crystal & symmetry & system & functional & computed smallest valence-to-conduction band gap at the same k-point [eV] \\
\hline
CdSe & - & (10-10) film, about 11 Å thick, with S for the outermost Se & DFT-LDA & 1.166 \\
cesium peroxide & Cmce, no. 64 & - & HSE12s & 3.320 \\